At the r2SCAN+rVV10 level, the reaction N-SiH2I* + N → N-SiHI* + NH (hydrogen abstraction by a radical; following N-H* + SiH2I2 → N-SiH2I* + HI; the grafted Si is bonded to one NH of the surface) on β-Si3N4(0001) with 6.0 NH2 and 6.0 NH per nm² (1.50 nm² cell) shows a vacuum-aligned highest occupied eigenvalue of the initial slab of -4.80 eV, a lowest unoccupied orbital energy of the unreacted slab on the vacuum scale of -0.94 eV and a change in the slab's outward dipole per supercell on going from the initial surface to the saddle point of -0.10 e Å.

At the r2SCAN+rVV10 level, the etch step (*Si)2(*SiH)Si(NH2) + HCl(g) → (*Si)2(*SiH)SiCl + NH3(g) (HCl replacing NH2) on Si(100)-2×1 with each dimer capped by one NH2 and one H and all NH2 aligned along one side of the row (cell area 1.18 nm²) (remark: its k-points omit Γ, so the gap may be too wide) shows a pre-reaction highest occupied energy level of the slab with respect to vacuum of -4.54 eV, a slab conduction band minimum (CBM) including surface states, relative to vacuum, before reaction of -3.02 eV, an E_HOMO of the reacted slab (E_vac = 0, any gas product removed) of -4.82 eV and an E_LUMO of the reacted slab (E_vac = 0, any gas product removed) of -3.26 eV.

According to r2SCAN+rVV10, an inhibitor layer of (dimethylamino)trimethylsilane (bound by SiMe3(NMe2) + H* → SiC3H9* + C2H7N) on α-cristobalite SiO2(101) with 4.9 single silanols per nm² (1.63 nm² cell, 0.6 molecules per nm²) has a slab HOMO energy vs. vacuum of -7.34 eV and a LUMO energy of the slab relative to the vacuum level of -1.37 eV.